DFT results

Within DD-PBE0 on HSE06 geometries, the Nb–Zn complex (NbSn–ZnSn) in rutile SnO2 (P4_2/mnm) (charge 0, spin 1/2, about Cs symmetry, nucleus: Sn with 6 O at 2.04 to 2.09 Å, 4.82 Å from the atom with the most spin, mean of 2 alike) (remark: the isotropic part lacks core polarization) is found to have an isotropic ¹¹⁹Sn hyperfine coupling a of 12.9 MHz and an axial ¹¹⁹Sn hyperfine coupling b (A∥ = a + 2b) of -0.86 MHz. Within PBEsol on HSE06 geometries, the Al–Sn complex (AlC–SnC) in cubic diamond (C) (charge 0, spin 1/2, about Cs symmetry, nucleus: Sn with 6 C at 1.95 to 2.42 Å and 1 Al at 2.32 Å, part of the defect, 2.13 Å from the atom with the most spin) (remark: the isotropic part lacks core polarization) is found to have an isotropic ¹¹⁹Sn hyperfine coupling a of -414 MHz and an axial ¹¹⁹Sn hyperfine coupling b (A∥ = a + 2b) of -29.6 MHz.